Calculated properties

r2SCAN+rVV10 run on hydroxylated m-ZrO2(-111) at a bridging OH coverage of 4.5 nm⁻², O atom (bonded to C, and to Zr of the surface; accepting an H bond from O) of intact adsorbed CF3COOH, coverage 0.75 × 10¹⁴ cm⁻² (remark: at best metastable, as a reacted form is lower; a bond of the surface opens) finished: length of the O–C bond = 1.34 angstrom, d(O–Zr_surf) = 2.14 angstrom, H-to-acceptor distance in the hydrogen bond received from oxygen = 1.98 angstrom, vertical position with respect to the top non-H surface atom prior to adsorption = 0.6 angstrom
HSE06 ΔSCF run on Al2O3-on-Al0.25Ga0.75N heterostructure with (0001) substrate orientation, Al atom (bonded to 3 N at 1.87 to 1.88 Å and 1 S at 2.25 Å; bonded to the added S; 1.7 Å into the Al0.25Ga0.75N from the interface at the N face (000-1) of Al0.25Ga0.75N) at an N dangling bond (backed by three Al) with S in place of the N (charge 0; 0.7 Å into the Al0.25Ga0.75N from the interface at the N face (000-1) of Al0.25Ga0.75N) in a stack (remark: atoms' shifts narrowly missed their lab check; one small model of the interface; the glass has partly ordered; the frozen core made Al's shifts 12% off in test molecules) finished: Al 2p binding energy shift referenced to the average in the interior of defect-free Al0.25Ga0.75N = 0.10 eV
LAK on r2SCAN geometries run on amorphous InGaZnO4 (cooled at 3 K/ps), In atom (neighbours O at 2.06, 2.14, 2.17, 2.25, 2.27 and 2.37 Å; nearest metal Zn at 2.96 Å; 5.86 Å from the defect) at an O vacancy holding one H (charge 0; as H on metal; the missing O was bonded to 3 Ga; nearest metals Ga at 1.7 Å, Ga at 1.9 Å, Ga at 2.2 Å, Ga at 3.0 Å and Zn at 3.4 Å) (remark: not checked against measurements; a learned potential made the glass; the isotropic part lacks core polarization; this form is never the stable one in HSE06) finished: ¹¹⁵In isotropic hyperfine coupling constant = 36.8 MHz, weakest principal hyperfine coupling to the indium-115 nucleus = 33.4 MHz, middle eigenvalue of the In-115 hyperfine matrix (ordered by magnitude) = 33.8 MHz, ¹¹⁵In hyperfine coupling tensor principal component (largest in magnitude) = 43.1 MHz
PBEsol ΔSCF on r2SCAN+rVV10 geometries run on bare Ti(0001), Cl atom (bonded to 3 Ti of the surface) of the adsorbed product of the step MoCl5 → MoCl4* + Cl*, coverage 0.84 per nm² (remark: not checked against measurements; the product may have lower forms) finished: Cl 2p3/2 binding energy shift relative to Cl bonded to H in gas-phase HCl (work function of the adsorbate-free surface added) = -3.24 eV
r2SCAN on HSE06 geometries run on wurtzite AlN, complex formed by a scandium substitutional on aluminum and interstitial nitrogen, charge +2, spin 1/2, about Cs symmetry, nucleus: Al with 4 N at 1.86 to 1.92 Å, 3.37 Å from the atom with the most spin, mean of 2 alike finished: e²qQ/h of ²⁷Al = 4.21 MHz, atomic spin population (Voronoi partitioning) = 0.001 electrons
r2SCAN+rVV10 run on hydroxylated m-HfO2(-111) surface (OH coverage: 2.3 nm⁻² terminal, 2.3 nm⁻² bridging), band of the skeletal bend at CH bonded to two C (mixed with the C-C stretch of CH bonded to two C; C-N stretch of NH bonded to C and Hf; the highest in wavenumber of 3 such; one mode per cell) at the reacting site after the step OH* + aniline → NHPh* + H2O, cell area 1.3 nm² (remark: the product may have lower forms) finished: participation of the named motion in the band = 27 %
RPBE//r2SCAN+rVV10 run on GaF3(01-12) with one added GaF3 unit, ligand transfer F* + Si(CH3)4 → CH3* + SiF(CH3)3, which hands CH3 to the added Ga atom (originally bonded to 6 F), 2.01 nm² surface cell (remark: r2SCAN+rVV10 missed its lab check on barriers; a higher saddle may lie on the way; a surface atom is also pulled from its site; the barrier may be largely the molecule's release from another site; the saddle covers only part of the step; the saddle may be that of another motion) finished: intrinsic barrier from the adsorbed state = 0.92 eV, apparent activation barrier relative to the separated reactants = 1.07 eV, barrier for the reverse step, starting from the adsorbed products = 2.46 eV
ωB97M-V//r2SCAN+rVV10 with a CCSD(T) cluster correction run on otherwise hydrogen-terminated diamond(111), reaction H(g) + SiH2Cl* → SiH2* + HCl(g) (abstraction by a radical) at a surface C atom, neighbouring C atom carrying H, lateral cell area 0.88 nm² (remark: r2SCAN+rVV10 missed its lab check on barriers) finished: forward reaction barrier from the adsorbed state = 0.67 eV, relative energy of the transition state (zero = separated reactants) = 0.69 eV, ΔE‡_rev (adsorbed products) = 0.80 eV, overall reaction barrier, maximum energy rise from any state to a subsequent state, including product desorption = 0.69 eV